PBEsol0 predicts that LiLuTe₂ in P3̄m1, No. 164 has a computed band gap of 2.29 eV.
MACE-MPA-0 (machine-learned potential) gives Ta substituting for Zr in Zr3Mo3N4 in R32 (1 in 12) an energy of substitution of 0.77 eV.